DFT results

When the CH3CHCO + O → CH2CHCO + OH reaction with all species adsorbed on Co(0001) is calculated with RPBE//rev-vdW-DF2 (remark: not checked against measurements), the reaction energy E_rxn, non-interacting separate adsorbates is 0.24 eV. When NiHf4P (P4/mcc, tetragonal) (at the r2SCAN equilibrium geometry) is calculated with r²SCAN + spin-orbit coupling + Boltzmann transport with a constant mean free path (remark: not checked against measurements), the [ρ(B) − ρ(0)]/ρ(0) (orbital, B ⊥ J, mean of three axes, Bλ = 100 T nm) is 3.9 %, the [ρ(B) − ρ(0)]/ρ(0) (orbital, B ⊥ J, mean of three axes, Bλ = 1000 T nm) is 100 %, the three-axis-averaged longitudinal orbital magnetoresistance at Bλ = 100 T·nm is 1.4 % and the three-axis-averaged longitudinal orbital magnetoresistance at Bλ = 1000 T·nm is 29 %. When a Ga atom (bonded to 4 O; to 5 O without the defect; 2.36 Å from the defect) at an O vacancy (charge +2; the missing O was bonded to 4 Ga; nearest metals Ga at 2.1 Å, Ga at 2.2 Å, Ga at 2.3 Å, Ga at 2.4 Å and Ga at 3.3 Å) in a-Ga2O3 is calculated with r2SCAN meta-GGA (remark: not checked against measurements; a learned potential made the glass; without the cell's charged background, about 0.2 eV higher per unit of positive charge; with the core hole its sign may differ), the initial-state chemical shift of the Ga 1s binding energy from its mean in the defect-free film is 0.41 eV and the defect-induced initial-state shift in the Ga 1s binding energy of the same atom is 0.35 eV. We ran a collision-limit estimate on CCSD(T)//PBE0-D3(BJ) on the gas-phase reaction Si(NH2)3(NMe2) → Si(NH2)3 + NMe2 (remark: not checked against measurements) and found that its log10 of an upper bound on the high-pressure rate constant in s⁻¹ at 200 °C is -25.9, its log10 of an upper bound on the high-pressure rate constant in s⁻¹ at 300 °C is -17.8 and its log10 of an upper bound on the high-pressure rate constant in s⁻¹ at 400 °C is -12.2. We ran PBEsol Born charges on the cell's unreacted N-H bonds (11, held in place) around the step N-MoF5* + NH3 → N-MoF4(NH2)* + HF (earlier: MoF6 binds at N-H and loses F as HF; one surface proton had also moved) on β-Si3N4(0001) (NH2: 6.0 nm⁻², NH: 6.0 nm⁻²) (1.5 nm² per periodic cell) (remark: not checked against measurements; the product may have lower forms; rough, from few k-points) and found that its ΣI_IR of their stretches (after the step, E ∥ surface normal) is 130 km/mol. We ran PBE0-D3(BJ)//ωB97X-D3(BJ) on the gas-phase dissociative ionization e⁻ + Mg(NH2)(NEtMe) → Mg(NH2) + NEtMe⁺ (rearranged) + 2 e⁻ (remark: not checked against measurements) and found that its thermochemical threshold at 0 K is 8.03 eV. We ran HSE06-D3(BJ)//r²SCAN+rVV10 on the reaction CCTBA → CO* + C11H10Co2O5* (dissociative adsorption) on bare α-Al2O3(0001) (1.37 nm² cell) (remark: r2SCAN+rVV10 missed its lab check on barriers; a lower path may exist; a more strongly bound state lies off this path; its electronic state is in doubt) and found that its activation barrier from the adsorbed state is 1.73 eV and its overall energy barrier (largest rise from any state to a later one) is 1.73 eV. When (tert-butyl)(dimethylamino)dimethylsilane adsorbed on methyl-functionalized amorphous SiO2 (model of SiOCH) with 2.8 Si-CH3/nm² and 1.4 OH/nm² (in-plane cell area 1.45 nm²) is calculated with rev-vdW-DF2//r²SCAN+rVV10 (remark: not checked against measurements; one patch of a glass that a learned potential made; the slab may have a lower form), the molecular E_ads, negative for exothermic adsorption is -0.81 eV. When an O atom (bonded to 3 In and 1 Ga at 1.84 to 2.48 Å) in amorphous In-Ga-Zn oxide (In:Ga:Zn = 4:1:1) (defect-free, quenched sample 3) is calculated with HSE06 on r²SCAN geometries (remark: such values missed their lab check; a learned potential made the glass; the sign means little, as η is near 1), the C_Q(¹⁷O) is 3.30 MHz. We ran r²SCAN-D4//ωB97X-D3(BJ) on the gas-phase ion-pair formation e⁻ + IrCp(CO)(NH3) → Ir(CO)(NH3)⁺ + Cp⁻ + e⁻ (remark: not checked against measurements) and found that its thermochemical threshold at 0 K is 8.76 eV. When the (0001) ESF in gallium arsenide (P63mc, hexagonal) (periodic images 56 Å apart) is calculated with TASK on r²SCAN geometries (remark: not checked against measurements; a shift away from the gap comes only from the repetition), the computed band gap reduction is 0.002 eV, the valence band edge shift with respect to the perfect crystal is -0.010 eV and the conduction band offset relative to the perfect crystal (positive upward) is -0.012 eV. When a t-HfO2 (001) slab in vacuum (P42/nmc, 2 cation layers) (indexed in a 3.6 × 3.6 × 5.2 Å basis, double-sided H2O adsorption, 2 per side per 25 Å² cell) is calculated with PBEsol on r²SCAN+rVV10 geometries (remark: not checked against measurements), the energy of the parent bulk crystal relative to the bulk monoclinic (P21/c) phase is 134.8 meV per cation.